{"formula": "magnesium and silicon co-doped AlN, hexagonal BN-like polymorph with planarity enforced, 4.17% and 4.17% of cation sites respectively", "case": "σ = 0, single SQS configuration, Al44Mg2Si2N48", "xc": "r²SCAN+rVV10", "effective coordination number of N": 4.7, "average first-shell bond length of N [angstrom]": 1.942}
{"formula": "clean Mo(110)", "case": "reaction Mo(PhEt)2 → C16H19Mo* + H* (by C-H scission; Mo(PhEt)2 = bis(ethylbenzene)molybdenum) at a full inhibitor layer of (dimethylamino)trimethylsilane (bound by SiMe3(NMe2) → SiC5H14N* + ½ H2; 2.0 per nm²), 1.54 nm² supercell", "xc": "r²SCAN+rVV10", "remark": "not checked against measurements; a structure isn't fully relaxed", "ΔE, separated reactants → adsorbed products [eV]": -0.78}
{"formula": "interstitial H in amorphous In-Ga-Zn oxide (In:Ga:Zn = 1:3:6)", "case": "154-atom sample no. 4, Fermi level at the conduction band minimum, against ½H2", "xc": "r2SCAN", "remark": "a learned potential made the glass; the activation energy is too high, to judge by measurements", "combined formation (lowest) and long-range migration energy, E_f + Eb, in the +1 charge state [eV]": 0.19}
{"formula": "Ni(tmeda)Cl2 adsorbed on Ni/Si-terminated NiSi(010) (axes b < a < c)", "case": "tmeda: tetramethylethylenediamine", "xc": "rev-vdW-DF2", "remark": "some starts fell apart, so it may be short-lived", "zero-point energy change on adsorption (ΔZPE) [eV]": 0, "Bader net charge Q_ads [e]": -0.43, "work function change upon adsorption at one adsorbate per 1.73 nm² [eV]": -1.15, "highest harmonic vibrational frequency of the adsorbate [1/cm]": 3061}
{"formula": "bare RuAl (110) substrate", "case": "surface Ru atom (bonded to 6 Al and 4 Ru, and to C and O of the adsorbate; 0.1 Å above the adsorbate-free surface's top heavy atom) beside intact adsorbed HCOOH, coverage 1.00 × 10¹⁴ cm⁻²", "xc": "PBEsol ΔSCF on r²SCAN+rVV10 geometries", "remark": "its lab check passed, but had no case like this; at best metastable, as a reacted form is lower", "Ru 3d5/2 CLS relative to the substrate component [eV]": 0.47}
{"formula": "interstitial H in amorphous InGaZnO4 of low density (5.24 g/cm³)", "case": "charge -1, with H bonded to Ga at 1.62 Å, Zn at 1.77 Å, and 2.50 Å from the nearest O", "xc": "r2SCAN", "remark": "a learned potential made the glass; this method's wavenumbers just missed their lab check", "highest H vibrational frequency in the harmonic approximation [1/cm]": 1730, "Bader atomic charge of H [e]": -0.44}
{"formula": "SiC adsorbed on Si-terminated t-MoSi2(112)", "xc": "rev-vdW-DF2", "remark": "this method missed its lab check; the surface itself rearranges", "formation energy relative to CH4(g), SiH4(g) and H2(g) [eV]": 1.32}
{"formula": "CF3C(O)2CHC(CF3)O* → CHC(CF3)O* + CF3C(O)O* on Rh(111)", "xc": "rev-vdW-DF2", "remark": "not checked against measurements", "reaction energy relative to isolated adsorbed species, without coadsorbate interactions [eV]": -0.93}
{"formula": "bare TiN(100)", "case": "C atom (bonded to 3 H and C) of intact adsorbed EtI, coverage 0.86 per nm²", "xc": "RPBE ΔSCF on r²SCAN+rVV10 geometries", "remark": "its lab check passed, but had no case like this", "binding energy of the C 1s photoemission line (zero at the Fermi level, calibrated using one measured line) [eV]": 286.16}
{"formula": "single Ru atom on a freestanding hexagonal-phase SiO2 bilayer, pristine", "xc": "HSE06+rVV10 on r²SCAN+rVV10 geometries", "remark": "not checked against measurements", "through-plane migration barrier across the sheet from the landing site [eV]": 0.29}
{"formula": "gas-phase reaction SiMe2F2 → SiMeF2 + Me", "xc": "CCSD(T)//PBE0-D3(BJ)", "bond dissociation energy at 298 K (as an enthalpy) [kJ/mol]": 408.9}
{"formula": "hydroxylated α-Al2O3(0001), with 15.3 bridging OH per nm²", "case": "band of the antisymmetric deformation of SiH3 bonded to O (2 modes per cell) at the reacting site after the step O-H* + SiH3(NSi2H6) → O-SiH3* + disilazane, 1.4 nm² cell", "xc": "rev-vdW-DF2", "remark": "not checked against measurements; the product may have lower forms", "absolute IR intensity A per cell (E-field perpendicular to the surface) [km/mol]": 90}
{"formula": "Si40O40N18C10H14 model of amorphous SiOCN with 11 at.% hydrogen", "case": "reaction Si-O + NH3 → Si-NH2 + H-O of one molecule with one Si-O bond, at one 1.65 Å bond picked for a low transition state and for a low product, with the attacked Si bonded to 2 O and 2 N, and the leaving O to 2 Si at an angle of 134° to the bond, with the molecule beside it, before it reacts", "xc": "r²SCAN+rVV10", "remark": "the glass is a bond-switching model", "r(Si_attacked–O_leaving) [angstrom]": 1.65, "Si(attacked)–N(molecule) distance [angstrom]": 3.93, "distance of the transferred hydrogen atom from the molecule's nitrogen atom [angstrom]": 1.02, "d(O_leaving–H_transferred) [angstrom]": 5.49}
{"formula": "ferroelectric Pca2_1 Hf0.5Zr0.5O2(001) film sandwiched between Ti-terminated TiN(111) electrodes under short-circuit conditions", "case": "8 cation planes thick, ordered alloy, rock-salt TiN strained to fit the film, abrupt single-domain model, polarization counted from cubic fluorite, polarized from bottom to top, with one O vacancy between cation planes 6 and 7 from the bottom, on a site that is threefold in the bulk, one per 79 Å², neutral cell", "xc": "spin-polarized r²SCAN+rVV10 on geometries relaxed without spin", "remark": "not checked against measurements; the film became distorted at an interface", "E_f(vacancy) (vs. O2 at 0 K, uncorrected) [eV]": 6.44}
{"formula": "isolated neutral Ti–Tc atom pair", "case": "lowest electronic state found, interaction energy divided by the bare nuclear Coulomb repulsion", "xc": "scalar-relativistic r²SCAN", "remark": "not checked against measurements; r2SCAN's free Ti atom has a configuration that isn't the lowest in CCSD(T); r2SCAN's free Tc atom has a configuration that isn't the lowest in CCSD(T)", "φ(r = 1.5 Å)": 5.38e-05, "φ(r = 1.6 Å)": -0.000252, "φ(r = 1.8 Å)": -0.000485}
{"formula": "gas-phase reaction Ca(OEt)2 → Ca(OH)(OEt) + C2H4", "xc": "CCSD(T)//PBE0-D3(BJ)", "remark": "not checked against measurements", "enthalpy of activation at 298 K (one step) [kJ/mol]": 263.9}